Calculated properties

Q: What does HSE06-D3(BJ)//r²SCAN+rVV10 give for the etch step (*Ge)(*GeH)2Ge• + ClF3(g) → (*Ge)(*GeH)2GeF + ClF2(g) (the dangling bond taking F from ClF3) on Ge(110), with one H on each top Ge atom (1.36 nm² cell) (remark: not checked against measurements; a structure isn't fully relaxed; other bonds change too)?
A: The reaction energy (from the separated reactants to the separated products) is -2.75 eV and the desorption energy of the gaseous product is 2.09 eV.

Q: What does optB88-vdW//rev-vdW-DF2 give for the reaction SiI3CH2CHCH2* → CH2CHCH2* + SiI3* on Ni/Si-terminated NiSi(010) (axes b < a < c) (remark: not checked against measurements; an adsorbate has partly split)?
A: The reaction energy (each species adsorbed separately) is -0.83 eV.

Task: estimate the RPBE//r²SCAN+rVV10 result for the reaction ZnEt* → Zn* + Et* (further dissociation; following ZnEt2 → ZnEt* + Et*; the grafted Zn is bonded to three Rh of the surface) on unpassivated Rh(111) surface (surface supercell of 0.99 nm²) (remark: not checked against measurements; its electronic state is in doubt; r2SCAN+rVV10's magnetism here may be an artefact).
Answer: reaction energy 0.62 eV and reaction energy (to the product, at the best site found) 0.43 eV

Q: What does RPBE//r²SCAN+rVV10 give for the reaction CH2* → CH* + H* (decomposition of an adsorbed fragment; the group's H moves to a surface Si atom that is two bonds from its site) bridging the two atoms of one dimer (Si and Si) on clean Si(001)-(2×1) apart from the reaction site (surface supercell of 2.36 nm²) (remark: not checked against measurements)?
A: The reaction energy is 0.76 eV and the reaction energy (to the product, at the best site found) is 0.67 eV.